Crystal; Symmetry; Method; Remark; ΔH_mix relative to Zn2InPN4 (Pmn21) and Zn2InAsN4 (Pmn21) [meV atom⁻¹]
monoclinic In2Zn4AsPN8; Pm; mBEEF; doubtful: it includes the strain energy of another functional's geometry; 4.349